copper in Fm-3m, gold impurity atom on the (111) facet, unreconstructed vicinal (557), A-type steps, 12.4 Å terraces, Au substituting for a step-edge Cu atom, one per 7.6 Å of step length by PBEsol (remark: converged only to about 0.04 eV) → change in the work function from the clean surface's 0.10 eV
wolfram in Im-3m, adsorbed C* on the (110) facet, (5 4 -1) vicinal slab, no reconstruction, steps ∥ [1-11], terraces 11.6 Å across, 1 C/8.2 Å of step, mid-terrace adsorption with 3-fold bonding to terrace W by PBEsol (remark: converged only to about 0.04 eV) → change in the work function from the clean surface's 0.09 eV
cobalt metal in Fm-3m, adsorbed H* on the (111) facet, unreconstructed (332), 11.3-Å-wide terraces bounded by close-packed B steps (triangular microfacet), one H per 7.3 Å of step in an hcp hollow at the step, with 2 terrace and 1 step-edge Co neighbours by PBEsol (remark: converged only to about 0.04 eV) → change in the work function from the clean surface's 0.01 eV
elemental rhodium in Fm-3m, cobalt impurity atom on the (111) facet, unreconstructed stepped (332) surface, 12.3 Å wide terraces, close-packed B steps with triangular microfacets, one first-layer Rh at the step bottom replaced by Co every 8.0 Å along the step by PBEsol (remark: converged only to about 0.04 eV) → change in the work function from the clean surface's 0.09 eV